Simulation summary

crystal & system & theory & remark & formation energy relative to H$_{2}$O(g), CH$_{4}$(g) and H$_{2}$(g) [eV] \\
\hline
HCOO/Ir(111) with 1.2 EtCp nm⁻² preadsorbed & 1.61 nm² surface supercell & r²SCAN+rVV10//rev-vdW-DF2 & the same calculation in rev-vdW-DF2 missed its lab check on clean surfaces & 1.06 \\